First-principles data

SnRhTa [F-43m, no. 216], biaxial ε$_∥$ = +1.5%, (001) plane | DFT (PBEsol) | calculated band gap: 1.0 eV
VCu$_2$AgSe$_4$ [P-42m, no. 111] | HISS+SOC (remark: doubtful) | electron effective mass m*: 4.32 m₀
In$_2$NaClBr$_2$ [I4/mmm, no. 139] | hybrid DFT (HSE06) (remark: doubtful: the cell is unstable against strain in DFT) | C11: 22.38 GPa | C12: 14.73 GPa | C13: 4.73 GPa | C33: 13.88 GPa | C44: -0.95 GPa
RuLi$_3$ [P6$_3$/mmc, no. 194] | PBEsol+DMFT | largest long-lived d-shell local moment in the paramagnetic state: 0.499 μ_B | largest instantaneous d-shell magnetic moment: 1.433 μ_B | mass enhancement factor: 1.612
Sn$_2$CdPbSe$_4$ [P2/m, no. 10], +1.5% [100] uniaxial strain, lateral dimensions fixed | PET-MAD-S 1.6 (machine-learned potential) | lowest zone-centre optic mode frequency (negative when imaginary): -30.64 cm-1
NiTa [P4/mmm, no. 123] | hybrid DFT (HSE06) | K$_0$: 220 GPa
GaCo$_2$Sc$_3$ [P4/mmm, no. 123], [001] axis strained uniaxially by -1.2% | DFT (PBEsol) | mean density of states in a window of roughly ±0.2 eV centred on E$_F$: 0.504 states/eV per atom | spin polarisation near the Fermi level: 24.90 % | largest atomic spin magnetic moment: 0.534 μ_B | strain energy per atom: 0.653 meV per atom | applied uniaxial stress (σ > 0 for tension): -1.139 GPa
Mo$_2$CGe [R3m, no. 160] | r2SCAN+SOC | E$_{form}$: 0.0 eV per atom